{"compound": "rhombohedral Cu3FeRh4O9", "space_group": "R3m, no. 160", "method": "r2SCAN+U", "calculated band gap [eV]": 0.9}
{"compound": "orthorhombic KVSi2O6", "space_group": "Pnma, no. 62", "method": "r2SCAN+U+rVV10", "calculated band gap [eV]": 1.3}
{"compound": "triclinic Al2TaO5", "space_group": "P1, no. 1", "method": "r2SCAN", "calculated band gap [eV]": 0.7}
{"compound": "Cu3Al20Sb21", "space_group": "P3", "method": "HSEsol", "calculated band gap [eV]": 1.3}